Calculated properties

1. low-density a-InGaZnO<sub>4</sub> model with ρ = 4.75 g·cm⁻³, Ga atom (bonded to 4 O; 3.39 Å from the defect) at an O vacancy (charge +2; the missing O was bonded to 2 In and 1 Ga; nearest metals In at 1.9 Å, In at 2.5 Å, Ga at 2.7 Å, Ga at 3.4 Å and In at 3.8 Å): LAK on r2SCAN geometries (remark: such values missed their lab check; a learned potential made the glass) ⁷¹Ga quadrupole coupling constant (C_Q) -16.5 MHz
2. amorphous Ga2O3, Ga atom (bonded to 4 O at 1.83 to 1.87 Å) (the 3rd highest in coupling of 3 such), defect-free, quenched sample 4: r2SCAN with semicore states (remark: such values missed their lab check; a learned potential made the glass) ⁷¹Ga quadrupole coupling constant (C_Q) 13.5 MHz
3. amorphous Ga-Zn oxide (Ga:Zn = 5:1), Ga atom (neighbours O at 1.88, 1.93, 1.93 and 2.14 Å; H at 1.55 Å; nearest metal Ga at 2.88 Å; 1.55 Å from the defect) at an O vacancy holding one H (charge -1; as H on metal; the missing O was bonded to 3 Ga; nearest metals Ga at 1.6 Å, Ga at 1.8 Å, Ga at 2.1 Å, Ga at 3.4 Å and Ga at 3.4 Å): HSE06 on r2SCAN geometries (remark: such values missed their lab check; a learned potential made the glass; metals trap two of the electrons, and in HSE06 such forms are almost never as stable as charge +1) ⁷¹Ga quadrupole coupling constant (C_Q) -13.8 MHz, η (EFG) 0.72
4. amorphous Ga-Zn mixed oxide with a molar Ga-to-Zn ratio of 1:5, Ga atom (bonded to 4 O at 1.80 to 1.87 Å) (the lower in coupling of 2 such), pristine, quenched model 1: r2SCAN with semicore states (remark: such values missed their lab check; a learned potential made the glass) ⁷¹Ga quadrupole coupling constant (C_Q) 12.3 MHz